Computed values

Compound	Case	Theory	Remark	Log10 of the net rate per site in s⁻¹, ignoring competing reactions (150 °C)	Log10 of the net rate per site in s⁻¹, ignoring competing reactions (250 °C)	Log10 of the net rate per site in s⁻¹, ignoring competing reactions (350 °C)
amorphous SiO2 with 4.1 OH per nm²	reaction [C8H11O2Si]* + Ru(tmm)(CO)3 → [C8H11O2Si]Ru(tmm)(CO)2* + CO (Ru(tmm)(CO)3 = tricarbonyl(trimethylenemethane)ruthenium) at a full inhibitor layer of trimethoxy(phenyl)silane (bound by SiPh(OMe)3 + H* → SiC8H11O2* + CH4O; 2.1 per nm²), less one molecule per cell,, 1.45 nm² cell, gas at 10 Pa	transition-state theory on rev-vdW-DF2//r²SCAN+rVV10	not checked against measurements; an unconfirmed saddle; one patch of a glass that a learned potential made; the reference layer relaxed to a lower form; the separated products may be too high; the slab has a lower form; with estimated vibrations	-22.0	-18.1	-15.5